Computed values

r²SCAN gives Tl3Sb (space group R-3c) a net magnetic moment μ of 0.0 μB/atom. HSE predicts that Hf₅O₇F₆ (space group Pmma, #51) has a net magnetic moment μ of 0.0 μB/atom. r²SCAN+rVV10 predicts that Y₃Si₃Cl₂ (space group C2/m, #12) has a net magnetic moment μ of 0.0 μB/atom. r²SCAN+rVV10 gives TlAgSe (space group P4/nmm, #129) a net magnetic moment μ of 0.0 μB/atom.